r²SCAN+rVV10 run on HfLi2Rb2Se4 (C2/m, #12) finished: electrons per atom (filled shells, Rb 4p) = 6.0, band centre from the valence band top (filled shells, Rb 4p) = -10.82 eV, electrons per atom (filled shells, Hf 5d) = 2.6, electrons per atom (filled shells, Se 4p) = 5.0, band centre from the valence band top (filled shells, Se 4p) = -1.83 eV
DFT-r2SCAN run on LiEu2Si3 (C2/m) finished: states at the Fermi level = 0.54 per eV per atom
DFT-r2SCAN run on GaCu2BaS4 (I-42m, #121) finished: formation energy = -0.98 eV/atom
r²SCAN+rVV10 run on Ba4BiAsBr2 (P2/m) finished: mean Bader basin volume (Ba) = 31.1 Å³, mean Bader basin volume (Bi) = 58.8 Å³, mean Bader basin volume (As) = 49.4 Å³, mean Bader basin volume (Br) = 45.0 Å³
DFT-r2SCAN run on Sn4NiCo (P4/mmm, #123) finished: nearest neighbours (Co–Sn) = 2.66 Å, nearest neighbours (Ni–Sn) = 2.68 Å
DFT-r2SCAN run on ordered Ta0.5Nb2.5Sn (P-4m2, #115) finished: absorption of a small sphere in water (400 to 700 nm) = 11 μm²/μm³, absorption of a small sphere in water (700 to 1350 nm) = 4.5 μm²/μm³
r²SCAN+rVV10 shifted to the HSE06 gap run on MgTe (P4/nmm, #129) finished: refractive index at long wavelengths = 2.42, electronic permittivity = 5.84, refractive index at 589 nm = 2.58, birefringence at long wavelengths = 0.051, birefringence at 589 nm = 0.051, onset of direct absorption at 1 per μm = 3.22 eV
r²SCAN+U run on Co4CaO8 (C2/m, #12) finished: formation energy = -1.45 eV/atom
DFT-r2SCAN run on RhMg2GeSi (C2/m, #12) finished: interband ε2 (0.5 eV) = 48, interband ε2 (0.75 eV) = 40, interband ε2 (1 eV) = 31, interband ε2 (1.25 eV) = 24, interband ε2 (1.5 eV) = 17, interband ε2 (2 eV) = 14
r²SCAN+U+rVV10 run on NiAg2I4 (Fmm2, #42) finished: electron mass (along c) = 15 m_e, electron mass (along b) = 16 m_e, electron mass (along a) = 49 m_e
DFT-r2SCAN run on In3ZnLa3 (C2/m, #12) finished: magnetisation = 0.024 T, spin polarisation at Fermi level = 38 %
DFT-r2SCAN run on Sr3Lu4O9 (R3) finished: shear modulus = 57.4 GPa, Young's modulus = 150 GPa, Poisson ratio = 0.30, density = 7.50 g/cm³, hydrostatic bulk modulus = 127 GPa, universal anisotropy index = 0.44
DFT-r2SCAN run on Co3Fe4 (I4/mmm, #139) finished: absorption of a small sphere in water (400 to 700 nm) = 14 μm²/μm³, absorption of a small sphere in water (700 to 1350 nm) = 6.1 μm²/μm³
r²SCAN+rVV10 run on Sn2GeTe3 (Pm, #6) finished: energy above hull = 24 meV/atom, cohesive energy = 3.27 eV/atom, density = 6.25 g/cm³, formation energy with spin-orbit coupling = -0.178 eV/atom
DFT-r2SCAN run on NiCoSi (Pnma, #62) finished: states at the Fermi level = 0.43 per eV per atom
r²SCAN+U run on spodiosite-type CrCa2O4Cl finished: electron mass (along c) = 2.7 m_e, electron mass (along b) = 2.7 m_e, electron mass (along a) = 13 m_e
DFT-HSE06 run on NbTiLa2N5 (Cmc2_1, #36) finished: calculated least direct gap = 1.39 eV, calculated band gap with spin-orbit coupling = 1.07 eV
DFT-r2SCAN run on InNiMg3 (Pmma, #51) finished: colour CIELAB (L*) = 87, colour CIELAB (a*) = -1, colour CIELAB (b*) = -3, colour CIELAB (C*) = 3
DFT-r2SCAN run on CdLi2Sb (Fm-3m, #225) finished: interband ε2 (0.5 eV) = 0.00, interband ε2 (0.75 eV) = 0.00, interband ε2 (1 eV) = 0.01, interband ε2 (1.25 eV) = 1.2, interband ε2 (1.5 eV) = 5.1, interband ε2 (2 eV) = 16
DFT-r2SCAN run on Pd4CuSb2 (P4/mmm) finished: field gradient Vzz (Pd) = 2.34 ×10²¹ V/m², field gradient's asymmetry (Pd) = 0.37, quadrupole coupling size (Pd) = 37.4 MHz, highest NQR line (Pd) = 10.9 MHz, field gradient Vzz (Cu) = 0.52 ×10²¹ V/m², field gradient's asymmetry (Cu) = 0.00
DFT-r2SCAN run on Ce2Ni7P4 (Pmn21) finished: electrons per atom (filled shells, P 3p) = 3.7, band centre from the Fermi level (filled shells, P 3p) = -4.86 eV
DFT-HSE06 run on Mn2NaTe4 (R-3m, #166) finished: calculated band gap = 0.00 eV
DFT-r2SCAN run on RhIrGaAl (F-43m) finished: states at the Fermi level per eV per atom of its element (Rh 4d) = 0.59, states at the Fermi level per eV per atom of its element (Ir 5d) = 0.42, states at the Fermi level per eV per atom of its element (Ga 4s) = 0.014, states at the Fermi level per eV per atom of its element (Ga 4p) = 0.13, states at the Fermi level per eV per atom of its element (Al 3p) = 0.12
DFT-r2SCAN run on NiZrAs (P6_3/mmc, #194) finished: mean Bader basin volume (Zr) = 13.7 Å³, mean Bader basin volume (Ni) = 13.6 Å³, mean Bader basin volume (As) = 20.4 Å³
DFT-r2SCAN run on GaPd2La2 (Immm, #71) finished: volume = 23.0 Å³/atom
DFT-r2SCAN run on AlAu5Ca (I-4m2, #119) finished: field gradient Vzz (Ca) = 0.11 ×10²¹ V/m², field gradient's asymmetry (Ca) = 0.00, quadrupole coupling size (Ca) = 0.111 MHz, highest NQR line (Ca) = 0.024 MHz, field gradient Vzz (Al) = -1.24 ×10²¹ V/m², field gradient's asymmetry (Al) = 0.00
DFT-r2SCAN run on CaCd2TeO6 (P21/c) finished: electron effective mass = 0.31 m_e
DFT-r2SCAN run on MnZn2Ga (I4/mmm) finished: mean Bader charge (Mn) = 0.41 e, mean Bader charge (Zn) = -0.10 e, mean Bader charge (Ga) = -0.22 e
r²SCAN+rVV10 run on C6H16Br2GeP2 (C2/c, #15) finished: mean Bader charge (Ge) = 0.67 e, mean Bader charge (C) = -0.69 e, mean Bader charge (P) = 1.78 e, mean Bader charge (H) = 0.08 e, mean Bader charge (Br) = -0.66 e
DFT-r2SCAN run on Zn5Pt3 (Cmmm, #65) finished: shear modulus = 56.8 GPa, Young's modulus = 153 GPa, Poisson ratio = 0.35, density = 13.4 g/cm³, hydrostatic bulk modulus = 170 GPa, universal anisotropy index = 0.48
DFT-r2SCAN run on NiTa2P (Amm2, #38) finished: calculated band gap with spin-orbit coupling = 0.00 eV
DFT-r2SCAN run on ordered Mg0.2Zn0.8Cu3 (P4/mmm, #123) finished: mean Bader basin volume (Mg) = 5.1 Å³, mean Bader basin volume (Cu) = 12.7 Å³, mean Bader basin volume (Zn) = 11.7 Å³